According to r2SCAN+rVV10, a bilayer of WSiGeN4 (N-Si-N-W-N-Ge-N from the bottom) on MoSi2N4 sliding from AbBcBbA BaAcAaB to AbBcBbA CbBaBbC stacking (stacking sequence read from the bottom up, capital letters denote anions, lattice-matched by strain) (remark: not checked against measurements) has a lattice constant of 2.917 Å, a biaxial strain of the MoSi2N4 layer of 0.9 %, a biaxial strain of the WSiGeN4 (N-Si-N-W-N-Ge-N from the bottom) layer of -0.94 %, a magnitude of the electrostatic potential step across a lone WSiGeN4 layer on this lattice of 0.557 V, a change in the electrostatic potential step (vacuum above minus below) of 0.8 mV and a switchable 2D polarization (half the magnitude of the change in the vertical dipole per area) of 0.003 pC/m.
According to DD-r2SCAN, Tc on Al's site in wurtzite AlN (space group P63mc) (net spin 5 μB at charge -1 and 4 μB at charge -2) has a mass-weighted displacement ΔQ between the charge states (-1/-2) of 3.06 amu^½ Å and a largest displacement of an atom between the charge states (-1/-2) of 0.28 Å.
According to DFT (r2SCAN), gallium interstitial in amorphous Cu50Zr50 (seeded in the largest open-volume sites and relaxed, site-averaged) (remark: a learned potential made the glass) has a Bader charge of Ga (at rest) of -0.98 e, a Bader volume of Ga (at rest) of 19.4 Å³, a magnetic moment of Ga (at rest) of 0 μB and a distance from Ga to its nearest atom (at rest) of 2.47 Å.
According to hybrid DFT (HSE06), a defect pair of a Zr dopant on a Sc site and an Al dopant on a Sc site in cubic Sc2O3 (ground-state configuration in each charge state) (remark: the supercell may bias an open shell's anisotropy; not checked against measurements) has a slope of the formation energy with tensile biaxial strain in the (001) plane (charge 0, minimum over orientations) of 60 meV/%, a slope of the formation energy with tensile biaxial strain in the (001) plane (charge 0, maximum over orientations) of 73 meV/%, a slope of the formation energy with tensile strain under uniaxial stress along [110] (charge 0, minimum over orientations) of 14 meV/% and a slope of the formation energy with tensile strain under uniaxial stress along [110] (charge 0, maximum over orientations) of 38 meV/%.